Task: estimate the B2GP-PLYP-D3(BJ)//ωB97X-D3(BJ) result for the gas-phase dissociative electron attachment e⁻ + BiOF → BiO⁻ + F (remark: not checked against measurements).
Answer: E_th (thermochemical, 0 K) 2.73 eV

Q: What does r2SCAN-D4//ωB97X-D3(BJ) give for the gas-phase dissociative electron attachment e⁻ + GeMe3(SiMe3) → GeMe2(SiMe3)⁻ + CH3 (remark: not checked against measurements)?
A: The E_th (thermochemical, 0 K) is 1.74 eV.

Q: What does ωB97M-V//ωB97X-D3(BJ) give for electron-impact ion-pair formation from gas-phase CBrI giving CBr⁺ and I⁻ (remark: not checked against measurements)?
A: The E_th (thermochemical, 0 K) is 7.67 eV.

Task: estimate the PBE0-D3(BJ)//ωB97X-D3(BJ) result for electron-impact ion-pair formation from gas-phase TiCl4(NH3) giving TiCl3(NH3)⁺ and Cl⁻ (remark: not checked against measurements).
Answer: E_th (thermochemical, 0 K) 7.05 eV

Task: estimate the ωB97M-V//ωB97X-D3(BJ) result for gas-phase negative ion formation via e⁻ + SiOCl2 → SiCl2 + O⁻ (remark: not checked against measurements).
Answer: E_th (thermochemical, 0 K) 3.88 eV

Q: What does PBE0-D3(BJ)//ωB97X-D3(BJ) give for the gas-phase ion-pair formation e⁻ + SnCl4(PMe3) → SnCl4⁻ + PMe3⁺ + e⁻ (remark: not checked against measurements)?
A: The E_th (thermochemical, 0 K) is 6.09 eV.

Task: estimate the B2GP-PLYP-D3(BJ)//ωB97X-D3(BJ) result for gas-phase negative ion formation via e⁻ + FeI(CO) → Fe(CO) + I⁻ (remark: not checked against measurements; a ground state's spin is unsure).
Answer: E_th (thermochemical, 0 K) 0.86 eV

Q: What does CCSD(T)//ωB97X-D3(BJ) give for the dissociative (e,2e) reaction of gas-phase CuF yielding Cu⁺ and atomic F (remark: not checked against measurements)?
A: The E_th (thermochemical, 0 K) is 11.99 eV.

Task: estimate the ωB97M-V//ωB97X-D3(BJ) result for the gas-phase dissociative ionization e⁻ + SnCl3(NHtBu) → SnCl2(NHtBu)⁺ + Cl + 2 e⁻ (remark: not checked against measurements).
Answer: E_th (thermochemical, 0 K) 11.28 eV

Q: What does ωB97M-V//ωB97X-D3(BJ) give for the gas-phase dissociative electron attachment e⁻ + MoO2(NH2) → MoO2 + NH2⁻ (remark: not checked against measurements)?
A: The E_th (thermochemical, 0 K) is 3.52 eV.

Task: estimate the ωB97M-V//ωB97X-D3(BJ) result for the gas-phase dissociative ionization e⁻ + WCl5(NEtMe) → WCl5 + NEtMe⁺ (rearranged) + 2 e⁻ (remark: not checked against measurements).
Answer: E_th (thermochemical, 0 K) 7.12 eV

Task: estimate the B2GP-PLYP-D3(BJ)//ωB97X-D3(BJ) result for the gas-phase dissociative ionization e⁻ + Mo(CO)(CNMe) → Mo(CNMe)⁺ + CO + 2 e⁻ (CNMe: methyl isocyanide) (remark: not checked against measurements; a ground state's spin is unsure).
Answer: E_th (thermochemical, 0 K) 7.07 eV

Q: What does B2GP-PLYP-D3(BJ)//ωB97X-D3(BJ) give for the gas-phase dissociative electron attachment e⁻ + Zn(OH)(hfac) → Zn(hfac) + OH⁻ (hfac: hexafluoroacetylacetonato) (remark: not checked against measurements)?
A: The E_th (thermochemical, 0 K) is 2.35 eV.

Q: What does r2SCAN-D4//ωB97X-D3(BJ) give for the gas-phase dissociative electron attachment e⁻ + GeMe2Br → GeMeBr⁻ + CH3 (remark: not checked against measurements)?
A: The E_th (thermochemical, 0 K) is 0.47 eV.

Q: What does CCSD(T)//ωB97X-D3(BJ) give for gas-phase negative ion formation via e⁻ + MoH4 → MoH3 + H⁻ (remark: not checked against measurements)?
A: The E_th (thermochemical, 0 K) is 1.73 eV.

Task: estimate the CCSD(T)//ωB97X-D3(BJ) result for the EI fragmentation TeF + e⁻ → F⁺ + Te + 2e⁻ in the gas phase (remark: not checked against measurements).
Answer: E_th (thermochemical, 0 K) 20.80 eV

Q: What does B2GP-PLYP-D3(BJ)//ωB97X-D3(BJ) give for gas-phase negative ion formation via e⁻ + CClBr3 → CClBr2 + Br⁻ (remark: not checked against measurements)?
A: The E_th (thermochemical, 0 K) is -1.01 eV.

Q: What does CCSD(T)//ωB97X-D3(BJ) give for e + CH3CF=CH2 → H + CH2CFCH2+ + 2e (dissociative ionization, gas phase) (parent molecule: 2-fluoropropene)?
A: The E_th (thermochemical, 0 K) is 12.32 eV.

Task: estimate the r2SCAN-D4//ωB97X-D3(BJ) result for the gas-phase ion-pair formation e⁻ + BCl(NH2)2 → B(NH2)2⁺ + Cl⁻ + e⁻ (remark: not checked against measurements).
Answer: E_th (thermochemical, 0 K) 7.55 eV

Task: estimate the PBE0-D3(BJ)//ωB97X-D3(BJ) result for the reaction CHF2CN(g) + e⁻ → CHF2⁻(g) + CN(g) (parent molecule: difluoroacetonitrile) (remark: not checked against measurements).
Answer: E_th (thermochemical, 0 K) 4.38 eV

Q: What does PBE0-D3(BJ)//ωB97X-D3(BJ) give for the polar dissociation of an isolated W(OH)3 molecule to W(OH)2⁺ and OH⁻ by electron impact (remark: not checked against measurements; a ground state's spin is unsure)?
A: The E_th (thermochemical, 0 K) is 9.65 eV.

Task: estimate the ωB97M-V//ωB97X-D3(BJ) result for the gas-phase dissociative electron attachment e⁻ + GaMe2(iBu) → GaMe(iBu) + CH3⁻ (remark: not checked against measurements).
Answer: E_th (thermochemical, 0 K) 3.18 eV

Task: estimate the PBE0-D3(BJ)//ωB97X-D3(BJ) result for the gas-phase dissociative ionization e⁻ + BEt2Cl → BEtCl + C2H5⁺ + 2 e⁻ (remark: not checked against measurements).
Answer: E_th (thermochemical, 0 K) 12.34 eV

Q: What does r2SCAN-D4//ωB97X-D3(BJ) give for the SnCl2(OH)⁺ + OH + 2e⁻ channel in electron ionization of gas-phase SnCl2(OH)2 (remark: not checked against measurements)?
A: The E_th (thermochemical, 0 K) is 12.06 eV.

Task: estimate the ωB97M-V//ωB97X-D3(BJ) result for the gas-phase ion-pair formation e⁻ + CF2=CFCH=CH2 → CH2CHCCF2⁺ + F⁻ + e⁻ (parent molecule: 1,1,2-trifluoro-1,3-butadiene) (remark: not checked against measurements).
Answer: E_th (thermochemical, 0 K) 10.00 eV

Task: estimate the r2SCAN-D4//ωB97X-D3(BJ) result for the gas-phase electron-impact dissociative ionization MoF2Cl4 + e⁻ → F⁺ + MoFCl4 + 2e⁻ (remark: not checked against measurements).
Answer: E_th (thermochemical, 0 K) 20.88 eV

Q: What does ωB97M-V//ωB97X-D3(BJ) give for the gas-phase dissociative electron attachment e⁻ + InH2Et → InHEt + H⁻ (remark: not checked against measurements)?
A: The E_th (thermochemical, 0 K) is 2.28 eV.

Q: What does PBE0-D3(BJ)//ωB97X-D3(BJ) give for electron-impact ion-pair formation from gas-phase TeOF3 giving TeOF2⁺ and F⁻ (remark: not checked against measurements)?
A: The E_th (thermochemical, 0 K) is 9.64 eV.

Q: What does r2SCAN-D4//ωB97X-D3(BJ) give for the gas-phase dissociative electron attachment e⁻ + StBu → (CH3)2CS⁻ + CH3 (parent molecule: tert-butanethiyl radical) (remark: not checked against measurements)?
A: The E_th (thermochemical, 0 K) is 0.78 eV.

Task: estimate the B2GP-PLYP-D3(BJ)//ωB97X-D3(BJ) result for the gas-phase dissociative ionization e⁻ + GaF3(NCMe) → GaF2(NCMe) + F⁺ + 2 e⁻ (NCMe: acetonitrile) (remark: not checked against measurements).
Answer: E_th (thermochemical, 0 K) 23.04 eV

Q: What does PBE0-D3(BJ)//ωB97X-D3(BJ) give for electron-impact ion-pair formation from gas-phase SnCl2I2 giving SnClI2⁺ and Cl⁻ (remark: not checked against measurements)?
A: The E_th (thermochemical, 0 K) is 7.83 eV.

Q: What does B2GP-PLYP-D3(BJ)//ωB97X-D3(BJ) give for the gas-phase dissociative ionization e⁻ + InMe3(C2H4) → InMe2(C2H4) + CH3⁺ + 2 e⁻ (remark: not checked against measurements)?
A: The E_th (thermochemical, 0 K) is 12.42 eV.